Calculated properties

Crystal & Method & Energy referenced to the starting point [eV] \\
\hline
Si: silicon with 2 B added and 4 Si removed, in charge state −1, structure c706d8 & r²SCAN & -0.28 \\
polar o-phase HfO$_2$ with 2 extra Si, 2 extra H and 2 missing Hf (model 428306) & r²SCAN & -2.96 \\
SiC: 4H-SiC with 1 B and 1 N added, and 1 C removed, structure d7bd0d & PBEsol & 0.21 \\